Calculated properties

Calculations on VMoPt4 (space group Pmmm) with r2SCAN yield a lowest q = 0 optical phonon frequency ν_opt (minus sign if imaginary) of 70.40 cm⁻¹.